r2SCAN predicts that migration of the Li interstitial in TaC [Fm-3m] has a q_Bader(Li) at the transition state of 0.76 e, a magnetic moment of Li at the transition state of 0.0 μ_B, a defect relaxation volume in the saddle-point configuration of 10.9 Å3, a shortest Li-C interatomic distance at the saddle point of 1.74 Å and a shortest Li-Ta interatomic distance at the saddle point of 2.02 Å.
r2SCAN + transition-state theory with a kT/h prefactor predicts that an N dangling bond (backed by two Ga and one Al) near the interface of Si3N4 on the polar faces of Al0.25Ga0.75N (0.9 Å into the Al0.25Ga0.75N from interface 2, the N face, (000-1), of Al0.25Ga0.75N against Si3N4, total charge 0, reaction: N• + H2 → N-H + H) (remark: one path at one site in one model; the released atom ends up bonded, not free; not checked against measurements) has a log10 of the forward rate constant (s⁻¹) from the ZPE-corrected barrier at 125 °C of 10.7, a log10 of the forward rate constant (s⁻¹) from the ZPE-corrected barrier at 400 °C of 11.9, a base-10 logarithm of the reverse rate constant (s⁻¹) including zero-point energy at 125 °C of 4.9 and a base-10 logarithm of the reverse rate constant (s⁻¹) including zero-point energy at 400 °C of 8.4.
r2SCAN+rVV10 predicts that a surface Si atom (bonded to H and 3 O; 1.4 Å below the adsorbate-free surface's top heavy atom) beside reacted Si2H6 (split into H5Si2 (on O) and H (on Si)) on amorphous SiO2 after drying, with 1.4 free OH/nm² and exposed, strained Si centers (coverage 0.69 × 10¹⁴ cm⁻²) (remark: one small patch, and a learned potential made the glass; the surface is metastable, as it has a lower form; other products may be lower) has a Si-H bond distance of 1.47 Å, a minimum Si–O bond length of 1.62 Å and a largest bond length d(Si–O) of 1.64 Å.
HSE06 (partly with r2SCAN force constants) + T-matrix and Boltzmann transport predicts that Fe on Hf's site in monoclinic HfO2 [P21/c] (charge -1, 5 unpaired electrons, no free-carrier scattering, averaged over directions) (remark: the same calculation in r2SCAN missed its lab check on dopants that give free carriers; the defect's scattering is probably a little low; leaves out scattering by the defect's spin or reorientation; the host's anharmonic force constants fit less well than usual) has a defect density required to reduce the lattice thermal conductivity by 10% at 300 K of 7.7e+19 per cm³.
HSE06 on r2SCAN geometries gives an O vacancy (charge +1) in amorphous indium-gallium oxide (1:5 In:Ga) (remark: not checked against measurements; a learned potential made the glass; such forms are almost never the stable ones; some sites may ionize in a larger cell; some sites aren't minima in HSE06) a second-moment width √M_2 of the whole EPR spectrum from In, Ga and H hyperfine couplings (mean value for 25 sites) of 134.5 mT, a square root of the second central moment of the full In, Ga and H EPR hyperfine pattern, minimum over 25 sites of 53.5 mT, a standard deviation σ of the entire electron paramagnetic resonance spectrum due to indium, gallium and hydrogen hyperfine splittings, largest of 25 sites of 427.9 mT and a spread in overall ESR rms width from combined In, Ga and H hfs (1σ over 25 sites) of 98.5 mT.
rev-vdW-DF2//r2SCAN+rVV10 gives the reaction [C5H7O2]* + MoOF4 → F* + [C5H7O2]MoOF3* at a full inhibitor layer of acetylacetone (enol) (bound by Hacac → C5H7O2* + ½ H2; 2.7 per nm²) on bare (110) face of tungsten (1.48 nm² supercell) (remark: not checked against measurements; an unconfirmed saddle; the adsorbed precursor is ionized, so this holds only at about one per cell) an activation barrier from the adsorbed state of 1.01 eV.
transition-state theory on ωB97M-V//r2SCAN+rVV10 predicts that the reaction N-H* + SiH2(NEt2)2 → N-SiH(NEt2)2* + H2 (SiH2(NEt2)2 = bis(diethylamino)silane) on amorphous Si3N4, surface groups: 4.3 NH2/nm² + 4.3 NH/nm² (supercell area 2.33 nm², p_gas = 10 Pa) (remark: r2SCAN+rVV10 missed its lab check on sticking probabilities; its edge-sharing tetrahedra may be unusually reactive; one patch of a glass that a learned potential made; the slab has a lower form; with estimated vibrations) has a log10 of the net turnover frequency in s⁻¹ at 150 °C, neglecting competing reactions of -10.0, a log10 of the net turnover frequency in s⁻¹ at 250 °C, neglecting competing reactions of -8.7, a log10 of the net turnover frequency in s⁻¹ at 350 °C, neglecting competing reactions of -7.7 and a log10 of the net turnover frequency in s⁻¹ at 450 °C, neglecting competing reactions of -7.0.
harmonic transition-state theory on r2SCAN+rVV10//rev-vdW-DF2 predicts that conversion of surface-bound cyclo[CCHCHCHCH] to cyclo[CCCHCHCH] by O adatoms, with OH* as co-product, on Mo(110) (remark: the same calculation in rev-vdW-DF2 missed its lab check on barriers) has a log10 of the forward rate constant in s⁻¹ at 200 °C, per site at unit coverages of 1.1, a log10 of the forward rate constant in s⁻¹ at 300 °C, per site at unit coverages of 3.2, a log10 of the forward rate constant in s⁻¹ at 400 °C, per site at unit coverages of 4.7 and a lg(k_rev/s⁻¹) at 300 °C, site-normalised, unit coverages of 8.1.
HSE06 gives B on a lattice site paired with Te on a lattice site (B_Si–Te_Si) in c-Si (lowest-energy configuration for each charge state) a lowest eigenvalue of the elastic dipole tensor in charge state 0 (positive for lattice expansion) of -3.8 eV, a middle principal value of the elastic dipole tensor P_ij at q = 0 (positive = expands the crystal) of -3.8 eV and an elastic dipole tensor, max. principal value (q = 0, > 0 for expansion) of -2.0 eV.
CCSD(T)//ωB97X-D3(BJ) gives the gas-phase ion-pair formation e⁻ + V(O)Me → VO⁺ + CH3⁻ + e⁻ (remark: not checked against measurements; some of this molecule's thresholds have a large triples correction) a 0 K thermochemical limit for the reaction of 9.60 eV.
HSE06 predicts that N occupying the oxygen site in underdense a-InGaZnO4 (ρ = 5.24 g cm⁻³) (on a host O site, original nearest neighbours Zn (1.86 Å), Zn (1.89 Å) and In (2.05 Å)) (remark: a learned potential made the glass; not checked against measurements, and a related check on crystals missed; a single hole may be bound too weakly; one site in one model) has a (+1/0) CTL below the CBM of 1.38 eV, a (0/-1) CTL below the CBM of 0.62 eV, a (+1/0) CTL above the VBM of 1.21 eV and a (0/-1) CTL above the VBM of 1.97 eV.
LAK with a full core hole on r2SCAN geometries predicts that an O atom (neighbours In at 2.05 Å (which has 5 O), In at 2.07 Å (5 O), In at 2.14 Å (4 O); 2.44 Å from the defect) at an O vacancy (charge 0; the missing O was bonded to 4 In; nearest metals In at 1.6 Å, In at 2.0 Å, In at 2.2 Å, In at 2.6 Å and Ga at 3.7 Å) in amorphous In-Ga-Zn oxide (In:Ga:Zn = 4:1:1) (remark: such values missed their lab check; a learned potential made the glass; it may ionize in a larger cell) has an O K-edge XANES onset shift (same atom, with defect minus without) of -0.19 eV and a ΔE_centroid (O K-edge XAS, relative to the same atom without the defect) of -0.19 eV.
harmonic transition-state theory on rev-vdW-DF2 predicts that TaF5* → TaF4* + F* on the Si-terminated TaSi2(10-12) surface (remark: this method missed its lab check on barriers; the barrier may be too low, as DFT didn't follow the whole path) has a decadic logarithm of the forward rate coefficient in s⁻¹ at 200 °C of 7.5, a decadic logarithm of the forward rate coefficient in s⁻¹ at 300 °C of 8.3, a decadic logarithm of the forward rate coefficient in s⁻¹ at 400 °C of 8.8, a lg(k_rev/s⁻¹) at 300 °C, site-normalised, unit coverages of 5.5 and a log10 of the probability of reaction per surface impingement from the gas at 300 °C of -2.0.
r2SCAN+rVV10 gives a free-standing (111) film of 5 cation layers cut from monoclinic (P21/c) ZrO2 (with 1 × (3 O replaced by 2 N) on each face per 49 Å² cell) (remark: not checked against measurements) a γ_surf (mean of both faces, relative to the crystal and free NH3 and H2O at 0 K) of 3.25 J/m², an energy above the monoclinic bulk (space group P21/c), with NH3 and H2O referenced to the free molecules at 0 K of 1001.9 meV per cation, a formation energy from the clean slab per 2 N substituted for 3 O (NH3 consumed, H2O released, negative if exothermic) of 5.195 eV, an absolute vacuum-level difference between the two surfaces of 0.00 eV and an ionization potential change ΔI compared with the bare slab (bulk valence band top to vacuum level, both faces averaged) of -0.61 eV.
r2SCAN+rVV10//rev-vdW-DF2 predicts that SiH2Cl2(ads) on the mixed Ni–Si termination of NiSi(010) (unit cell edges b < a < c) (remark: the same calculation in rev-vdW-DF2 missed its lab check) has a chemisorption or physisorption energy (negative if bound) of -1.14 eV and a reaction energy to form it from the gases HCl, SiH4 and H2 of -2.80 eV.
transition-state theory on rev-vdW-DF2//r2SCAN+rVV10 predicts that the reaction Ru(PhEt)(Et-chd) → Ru(PhEt)* + Et-chd (Ru(PhEt)(Et-chd) = (1-ethyl-1,4-cyclohexadiene)(ethylbenzene)ruthenium) on amorphous Al2O3 surface bearing 7.2 OH groups per nm² (supercell area 1.11 nm², p_gas = 10 Pa) (remark: this method missed its lab check on sticking probabilities; a lower path may exist; an upper limit; from a constrained structure, not a true saddle; one patch of a glass that a learned potential made; the slab has a lower form; with estimated vibrations) has a log10 of the net turnover frequency in s⁻¹ at 150 °C, neglecting competing reactions of -21.5, a log10 of the net turnover frequency in s⁻¹ at 250 °C, neglecting competing reactions of -17.5, a log10 of the net turnover frequency in s⁻¹ at 350 °C, neglecting competing reactions of -15.0 and a log10 of the net turnover frequency in s⁻¹ at 450 °C, neglecting competing reactions of -13.2.
transition-state theory on r2SCAN+rVV10 gives the reaction MoCl5 → MoCl4* + Cl* at a full inhibitor layer of benzenethiol (bound by PhSH → C6H5S* + ½ H2; 2.8 per nm²), less one molecule per cell, on clean (100) surface of TiN (supercell area 1.78 nm², p_gas = 10 Pa) (remark: not checked against measurements; an unconfirmed saddle; the inhibitors move aside, over an unknown barrier; the product can fall back, so it assumes a further step that takes 1 s; with estimated vibrations) a log10 of the net turnover frequency in s⁻¹ at 250 °C, neglecting competing reactions of -8.4, a log10 of the net turnover frequency in s⁻¹ at 400 °C, neglecting competing reactions of -6.4 and a log10 of the net turnover frequency in s⁻¹ at 550 °C, neglecting competing reactions of -5.1.
CCSD(T)//ωB97X-D3(BJ) predicts that gaseous AsFBr2 (name: dibromofluoroarsine) has a vertical ionisation energy (VIE) of 10.53 eV.
HISS gives an O vacancy (V_O) in A-La2O3 (O site, CN = 6 (La), d_avg = 2.73 Å, M = 0 μB (q = 0), 1 μB (q = -1)) (remark: one charge is never the lowest (negative U); from an extrapolated curve; such barriers missed their lab check, and real ones can be far lower) a classical electron capture barrier at charge 0 from the configuration coordinate diagram of 0.16 eV and an electron capture barrier from Marcus theory (initial charge state 0) of 0.17 eV.
rev-vdW-DF2//r2SCAN+rVV10 gives the reaction Hthd → C11H19O2* + H* (by C-H scission; Hthd = 2,2,6,6-tetramethyl-3,5-heptanedione (enol)) on bare Ru(0001) (1.57 nm² cell) (remark: not checked against measurements) a reaction energy with the products still adsorbed and the surface annealed, referenced to the separated reactants of -2.04 eV.
rev-vdW-DF2//r2SCAN+rVV10 predicts that the reaction HfCpCl3 → HfCl3* + C5H5* (HfCpCl3 = trichloro(cyclopentadienyl)hafnium) at a full inhibitor layer of acetylacetone (enol) (bound by Hacac → C5H7O2* + ½ H2; 2.7 per nm²) on bare Cu(111) (1.48 nm² cell) (remark: not checked against measurements; from a constrained structure, not a true saddle; the inhibitors move aside, over an unknown barrier) has an apparent barrier (transition state vs. separated reactants) of 0.38 eV, an activation barrier from the adsorbed state of 0.94 eV and a ΔE‡ shift of the TS level by the inhibitor (inhibited − uninhibited, best site on each) of 0.07 eV.
B2GP-PLYP-D3(BJ)//ωB97X-D3(BJ) predicts that the gas-phase dissociative ionization e⁻ + ZnEtI → ZnEt + I⁺ + 2 e⁻ (remark: not checked against measurements) has a 0 K thermochemical limit for the reaction of 13.68 eV.
optB88-vdW//rev-vdW-DF2 predicts that SiF3N(CH3)2 surface species on an WSi2(112) slab (tetragonal, Si-terminated) (remark: the same calculation in rev-vdW-DF2 missed its lab check on binding energies) has a free energy of adsorption with harmonic vibrational contributions at 200 °C and 10 Pa of 0.51 eV, a free energy of adsorption with harmonic vibrational contributions at 300 °C and 10 Pa of 0.79 eV and a free energy of adsorption with harmonic vibrational contributions at 400 °C and 10 Pa of 1.06 eV.
PBEsol + a Boltzmann size-effect model gives MoPt2 [Immm] ((111) surface orientation, [1-10] transport direction, no grain boundaries, purely diffuse surface scattering) (remark: not checked against measurements; its bulk resistivity comes from a calculation that missed its lab check; the lattice has imaginary phonons at 295 K in one or more functionals) a ρ(295 K) of a square wire, w = h = 5 nm of 32.4 μΩ-cm, a ρ(295 K) of a square wire, w = h = 10 nm of 23.4 μΩ-cm and a ρ(295 K) of a square wire, w = h = 20 nm of 18.8 μΩ-cm.